DFT results

N12 predicts that a (110)-oriented Y₅Te surface (P4/mmm) (t_film = 5.4 Å) has a work function of 2.85 eV.

r2SCAN+SOC gives PdTeSe (P21/m) a density of states within about 0.2 eV of the Fermi level of 0.446 states/eV per atom.